Calculated properties

Within HSE, TlBa2NpF8 (space group I-4m2) is found to have a calculated band gap of 3.32 eV.